Pd6SnSbTe (I4mm, #107), 121Sb Mössbauer effect | r2SCAN meta-GGA | Sb Mössbauer isomer shift with respect to InSb: -0.16 mm/s | Sb quadrupole interaction eQV_zz: 8.23 mm/s | main component V_zz of the EFG tensor at Sb: -18.8 ×10²¹ V/m² | EFG asymmetry (Sb): 0.00
Sr2GaSbS5 (Cmc21, #36), 121Sb Mössbauer effect | r2SCAN meta-GGA | Sb Mössbauer isomer shift with respect to InSb: -7.55 mm/s | Sb quadrupole interaction eQV_zz: 7.62 mm/s | main component V_zz of the EFG tensor at Sb: -17.4 ×10²¹ V/m² | EFG asymmetry (Sb): 0.06
SrSbSe2F (P4/nmm, #129), 121Sb Mössbauer effect | r2SCAN+rVV10 | Sb Mössbauer isomer shift with respect to InSb: -5.65 mm/s | Sb quadrupole interaction eQV_zz: 7.41 mm/s | main component V_zz of the EFG tensor at Sb: -16.9 ×10²¹ V/m² | EFG asymmetry (Sb): 0.00
Pt12Ga3Sb (P4/mmm, #123), 121Sb Mössbauer effect | r2SCAN meta-GGA | Sb Mössbauer isomer shift with respect to InSb: 0.32 mm/s | Sb quadrupole interaction eQV_zz: -2.16 mm/s | main component V_zz of the EFG tensor at Sb: 4.92 ×10²¹ V/m² | EFG asymmetry (Sb): 0.00
CaAgSb (P63mc, #186), 121Sb Mössbauer effect | r2SCAN+rVV10 | Sb Mössbauer isomer shift with respect to InSb: 1.52 mm/s | Sb quadrupole interaction eQV_zz: 0.38 mm/s | main component V_zz of the EFG tensor at Sb: -0.87 ×10²¹ V/m² | EFG asymmetry (Sb): 0.00
RbNaPdSb2 (Cmcm, #63), 121Sb Mössbauer effect | r2SCAN+rVV10 | Sb Mössbauer isomer shift with respect to InSb: -0.33 mm/s | Sb quadrupole interaction eQV_zz: -12.23 mm/s | main component V_zz of the EFG tensor at Sb: 27.9 ×10²¹ V/m² | EFG asymmetry (Sb): 0.07
Na3SbO(PO4)2 (P212121, #19), 121Sb Mössbauer effect | r2SCAN meta-GGA | Sb Mössbauer isomer shift with respect to InSb: 8.76 mm/s | Sb quadrupole interaction eQV_zz: 3.78 mm/s | main component V_zz of the EFG tensor at Sb: -8.62 ×10²¹ V/m² | EFG asymmetry (Sb): 0.18
Cu2MnSb (P4/mmm, #123), 121Sb Mössbauer effect | r2SCAN meta-GGA | Sb Mössbauer isomer shift with respect to InSb: 1.16 mm/s | Sb quadrupole interaction eQV_zz: -4.28 mm/s | main component V_zz of the EFG tensor at Sb: 9.77 ×10²¹ V/m² | EFG asymmetry (Sb): 0.00
Ca2FeSbO6 (P21/c, #14), 121Sb Mössbauer effect | r2SCAN meta-GGA | Sb Mössbauer isomer shift with respect to InSb: 8.05 mm/s
Ba2Au2SbAs (P-6m2), 121Sb Mössbauer spectrum | r2SCAN+rVV10 | Sb Mössbauer isomer shift with respect to InSb: 1.28 mm/s | Sb quadrupole interaction eQV_zz: 9.27 mm/s | main component V_zz of the EFG tensor at Sb: -21.2 ×10²¹ V/m² | EFG asymmetry (Sb): 0.00
Cs3SbCl7 (P4/mbm, #127), 121Sb Mössbauer effect | r2SCAN+rVV10 | Sb Mössbauer isomer shift with respect to InSb: -4.21 mm/s | Sb quadrupole interaction eQV_zz: 1.16 mm/s | main component V_zz of the EFG tensor at Sb: -2.66 ×10²¹ V/m² | EFG asymmetry (Sb): 0.38
TiTa2Sb (P42/mmc, #131), 121Sb Mössbauer effect | r2SCAN meta-GGA | Sb Mössbauer isomer shift with respect to InSb: 3.51 mm/s | Sb quadrupole interaction eQV_zz: 1.33 mm/s | main component V_zz of the EFG tensor at Sb: -3.04 ×10²¹ V/m²
Ca5Sb3Br (P63/mcm, #193), 121Sb Mössbauer effect | r2SCAN+rVV10 | Sb Mössbauer isomer shift with respect to InSb: 1.45 mm/s | Sb quadrupole interaction eQV_zz: 3.87 mm/s | main component V_zz of the EFG tensor at Sb: -8.84 ×10²¹ V/m² | EFG asymmetry (Sb): 0.07
SrBi2Sb (P4/mmm, #123), 121Sb Mössbauer effect | r2SCAN+rVV10 | Sb Mössbauer isomer shift with respect to InSb: -2.58 mm/s | Sb quadrupole interaction eQV_zz: -12.57 mm/s | main component V_zz of the EFG tensor at Sb: 28.7 ×10²¹ V/m² | EFG asymmetry (Sb): 0.00
LaPd4Sb2 (P42/mnm), 121Sb Mössbauer spectrum | r2SCAN meta-GGA | Sb Mössbauer isomer shift with respect to InSb: 1.58 mm/s | Sb quadrupole interaction eQV_zz: 8.08 mm/s | main component V_zz of the EFG tensor at Sb: -18.4 ×10²¹ V/m² | EFG asymmetry (Sb): 0.77
Ba6SbPo2I3 (C2/m, #12), 121Sb Mössbauer effect | r2SCAN+rVV10 | Sb Mössbauer isomer shift with respect to InSb: 1.13 mm/s | Sb quadrupole interaction eQV_zz: -1.35 mm/s | main component V_zz of the EFG tensor at Sb: 3.09 ×10²¹ V/m² | EFG asymmetry (Sb): 0.07
Sc3Ru3SiSb2 (P-62m, #189), 121Sb Mössbauer effect | r2SCAN meta-GGA | Sb Mössbauer isomer shift with respect to InSb: 2.32 mm/s | Sb quadrupole interaction eQV_zz: 4.00 mm/s | main component V_zz of the EFG tensor at Sb: -9.13 ×10²¹ V/m² | EFG asymmetry (Sb): 0.00
Hg3SbAsS3 (P21/c), 121Sb Mössbauer spectrum | r2SCAN+rVV10 | Sb Mössbauer isomer shift with respect to InSb: -4.76 mm/s | Sb quadrupole interaction eQV_zz: 10.09 mm/s | main component V_zz of the EFG tensor at Sb: -23.0 ×10²¹ V/m² | EFG asymmetry (Sb): 0.21
Ba2AlSbTe5 (Pnma, #62), 121Sb Mössbauer effect | r2SCAN+rVV10 | Sb Mössbauer isomer shift with respect to InSb: -4.83 mm/s | Sb quadrupole interaction eQV_zz: 6.51 mm/s | main component V_zz of the EFG tensor at Sb: -14.8 ×10²¹ V/m² | EFG asymmetry (Sb): 0.42
Tl3AcSb2Te6 (C2/m, #12), 121Sb Mössbauer effect | r2SCAN+rVV10 | Sb Mössbauer isomer shift with respect to InSb: -6.84 mm/s | Sb quadrupole interaction eQV_zz: 1.26 mm/s | main component V_zz of the EFG tensor at Sb: -2.88 ×10²¹ V/m² | EFG asymmetry (Sb): 0.42
Ag2Au8Sb (P4/mmm), 121Sb Mössbauer spectrum | r2SCAN meta-GGA | Sb Mössbauer isomer shift with respect to InSb: -2.06 mm/s | Sb quadrupole interaction eQV_zz: -1.52 mm/s | main component V_zz of the EFG tensor at Sb: 3.46 ×10²¹ V/m² | EFG asymmetry (Sb): 0.00
SnSb2Te4 (Cmcm, #63), 121Sb Mössbauer effect | r2SCAN+rVV10 | Sb Mössbauer isomer shift with respect to InSb: -6.06 mm/s | Sb quadrupole interaction eQV_zz: -1.08 mm/s | main component V_zz of the EFG tensor at Sb: 2.45 ×10²¹ V/m² | EFG asymmetry (Sb): 0.66
Au4Sn2BiSb (I4/mmm), 121Sb Mössbauer spectrum | r2SCAN meta-GGA | Sb Mössbauer isomer shift with respect to InSb: -1.93 mm/s
Ta4C2SbAs (P-6m2, #187), 121Sb Mössbauer effect | r2SCAN meta-GGA | Sb Mössbauer isomer shift with respect to InSb: 1.08 mm/s | Sb quadrupole interaction eQV_zz: 4.83 mm/s | main component V_zz of the EFG tensor at Sb: -11.0 ×10²¹ V/m² | EFG asymmetry (Sb): 0.00